{"compound": "Ag(111) surface carrying 20.8 adsorbed oxygen atoms per nm², with no termination before adsorption", "system": "0.86 nm² cell", "method": "r2SCAN+rVV10", "remark": "a rebuilt layer, which a real surface needn't reach; the slab may be too thin", "mean Bader charge of added O bonded to 4 Ag [e]": -0.94, "mean O-Ag bond length for added O bonded to 4 Ag [Å]": 2.163}